First-principles data

Within r²SCAN, La₇CoPt₄ in Cm is found to have a resistivity–mean free path product along the worst axis of 34.2 ×10⁻¹⁶ Ω m². Within r²SCAN+U, Na₂MnOsO₆ in I4/m is found to have a resistivity–mean free path product along the worst axis of 30.0 ×10⁻¹⁶ Ω m² and a spin polarization of the current of -34 %. YCd₂ in P6/mmm was studied in r²SCAN, where its resistivity–mean free path product along the worst axis equals 16.3 ×10⁻¹⁶ Ω m² and its spin polarization of the current equals 13 %. ThCuPO in P4/nmm was studied in r²SCAN, where its resistivity–mean free path product along the worst axis equals 718 ×10⁻¹⁶ Ω m². Sr₃Ag₈Al₃ in C2/m was studied in r²SCAN, where its resistivity–mean free path product along the worst axis equals 27.1 ×10⁻¹⁶ Ω m². Within r²SCAN, Nb2SbO6 in C2/c is found to have a resistivity–mean free path product along the worst axis of 232 ×10⁻¹⁶ Ω m² and a spin polarization of the current of 100 %. Within r²SCAN, W2IrPt in Pmm2 is found to have a resistivity–mean free path product along the worst axis of 16.8 ×10⁻¹⁶ Ω m². BaIr3Si7 in R-3c was studied in r²SCAN, where its resistivity–mean free path product along the worst axis equals 50.7 ×10⁻¹⁶ Ω m². Within r²SCAN, TiRhGa₅ in P4/mmm is found to have a resistivity–mean free path product along the worst axis of 21.2 ×10⁻¹⁶ Ω m². Within r²SCAN, Cu2Ag8In in C2/m is found to have a resistivity–mean free path product along the worst axis of 11.1 ×10⁻¹⁶ Ω m². Sc₂Cu₂Ga₃ in Cmcm was studied in r²SCAN, where its resistivity–mean free path product along the worst axis equals 26.1 ×10⁻¹⁶ Ω m². MnRhCuAu in I4̄m2 was studied in r²SCAN, where its resistivity–mean free path product along the worst axis equals 17.3 ×10⁻¹⁶ Ω m².